First-principles data

PBEsol + Boltzmann transport gives cubic ScRu3C in No. 221 (remark: the same calculation in r2SCAN missed its lab check) an electron mean free path λ at 295 K, from the ρλ product and the phonon-limited resistivity of 7.09 nm and an electronic mean free path at 295 K, weighted by contribution to the current of 9.03 nm. r²SCAN-D4//ωB97X-D3(BJ) gives gaseous GeH(NH2)3 (name: triaminogermane) (remark: not checked against measurements) an ionisation energy (vertical) of 8.65 eV and an adiabatic ionization energy (AIE) of 8.23 eV. HSE06 hybrid DFT gives Pt(i) migration in monoclinic InGaZnO4 in No. 10 (with its cations ordered, path: the lowest for long-range travel along one line, charge +2) (remark: not checked against measurements) an E_mig of 2.48 eV. r2SCAN meta-GGA predicts that an isolated [100] nanowire with a diameter of 1.68 nm, made of cubic Ir in No. 225 (60 atoms per repeat) has an average change in bond distances from the unrelaxed bulk cut to the optimized geometry of -1.1 % and a maximum internuclear distance across the wire of 16.2 angstrom. r²SCAN on r²SCAN+rVV10 geometries gives intact adsorbed MoOCl4 on HfO2 (amorphous, 6.7 surface OH per nm²) (coverage 0.84 per nm²) (remark: one small patch, and a learned potential made the glass; at best metastable, as a reacted form is lower; a bond of the surface opens) a ΔVL on adsorption with respect to the adsorbate-free substrate of 0.67 eV. harmonic transition-state theory on optB88-vdW//rev-vdW-DF2 predicts that the reaction Al(CH3CH(CH2)CH3)2* → Al(CH3CH(CH2)CH3)* + CH3CH(CH2)CH3* on Al-terminated RuAl(100) (remark: the same calculation in rev-vdW-DF2 missed its lab check on barriers) has a decadic logarithm of the forward rate coefficient in s⁻¹ at 200 °C of 7.3, a decadic logarithm of the forward rate coefficient in s⁻¹ at 300 °C of 8.3, a decadic logarithm of the forward rate coefficient in s⁻¹ at 400 °C of 9.0 and a log10 of the reverse rate constant in s⁻¹ at 300 °C, per site at unit coverages of 10.4. harmonic transition-state theory on optB88-vdW//rev-vdW-DF2 gives the elementary step CH3C(C)O* + * → CH2C(C)O* + H* on Mo(110) (remark: the same calculation in rev-vdW-DF2 missed its lab check on barriers) a decadic logarithm of the forward rate coefficient in s⁻¹ at 200 °C of 7.1, a decadic logarithm of the forward rate coefficient in s⁻¹ at 300 °C of 8.0, a decadic logarithm of the forward rate coefficient in s⁻¹ at 400 °C of 8.7 and a log10 of the reverse rate constant in s⁻¹ at 300 °C, per site at unit coverages of 5.8. r²SCAN+rVV10//rev-vdW-DF2 predicts that the reaction Ni(tmeda)Cl2* → Ni(CH3N(CH3)CH2CHN(CH3)CH3)Cl2* + H* on Al/Ni-terminated NiAl(110) precovered with 6.1 Cl per nm² (1.64 nm² cell, tmeda: tetramethylethylenediamine) (remark: the same calculation in rev-vdW-DF2 missed its lab check on clean surfaces' barriers; the layer rearranges into a higher form than its reference, and a lower one may exist; the search may have missed a lower arrangement of the layer; may be bound too weakly, as this method favours another spin) has an activation energy from the adsorbed reactant of 2.30 eV, an ETS relative to the gas-phase reactant of 0.83 eV and a transition-state destabilization relative to the clean surface, both energies referenced to the gas (positive = less stable) of 0.01 eV. r2SCAN meta-GGA gives Ni impurity in cubic WN in No. 221 (rich limits set by the pure elements or spontaneous vacancies, ignoring other compounds) (remark: not checked against measurements; this route is in doubt) a Q_int (equilibrium, W-rich, from the most stable site) of 5.95 eV and a Q_int (equilibrium, N-rich, from the most stable site) of 5.95 eV. r²SCAN+rVV10//rev-vdW-DF2 predicts that tmm adsorbed on Ru(10-15) (tmm: trimethylenemethane) (remark: the same calculation in rev-vdW-DF2 missed its lab check) has a ΔE_form (ref. CH4(g) and H2(g)) of 2.10 eV. HSE06 hybrid DFT gives Zn replacing Al in wurtzite AlN (in its lowest form at each charge) (remark: not checked against measurements) a hydrostatic strain-induced shift in formation energy for charge state q = 0 at ΔV/V = -1.5% of 82 meV, a hydrostatic strain-induced shift in formation energy for charge state q = 0 at ΔV/V = +1.5% of -84 meV, a strain-induced shift in formation energy under -2% in-plane biaxial strain on (001), charge state q = 0 of 266 meV, a strain-induced shift in formation energy under +2% in-plane biaxial strain on (001), charge state q = 0 of -261 meV, an E_form(ε = -1%) − E_form(ε = 0), uniaxial σ ∥ [100], q = 0, lowest-energy orientation of 46 meV and an E_form(ε = +1%) − E_form(ε = 0), uniaxial σ ∥ [100], q = 0, lowest-energy orientation of -48 meV. rev-vdW-DF2 predicts that the reaction Co(iPr-dad)* → Co(CH3CH(CH3)NCHCNCH(CH3)CH3)* + H* on Si-terminated CoSi2(111) (iPr-dad: 1,4-diisopropyl-1,4-diazabutadiene) (remark: the barrier may be too low, as DFT didn't follow the whole path) has a r(C···H) of the scissile bond in the transition structure of 1.52 angstrom, a magnitude of the imaginary frequency at the transition state in the rigid-slab approximation of 625 cm⁻¹, a total net Bader charge of the adsorbed species in the TS geometry of -1.54 e and a ZPE correction to Ea,fwd of -0.18 eV.